Simulation summary

sodium barium arsenide (Na<sub>4</sub>BaAs<sub>2</sub>) (No. 166) by HSE06 -> calculated smallest direct gap 1.211 eV
Au<sub>2</sub>GeSiS<sub>4</sub> (No. 42), same cell size and shape as Ag<sub>2</sub>GeSiS<sub>4</sub> by HSE06 -> calculated smallest direct gap 1.917 eV